Computed values

Q: What does PBEsol give for the band of the bend of CH bonded to two C and Ir (the 4th highest in wavenumber of 8 such; one mode per cell) at the reacting site after the step O-H* + Ir(EtCp)(cod) → O-Ir(cod)* + EtCpH (cod = 1,5-cyclooctadiene) on α-cristobalite SiO2(101) with 4.9 single silanols per nm² (1.6 nm² cell) (remark: not checked against measurements; another conformer than in r2SCAN+rVV10; the product may have lower forms)?
A: The infrared intensity (per cell, field normal to the surface) is 6.1 km/mol.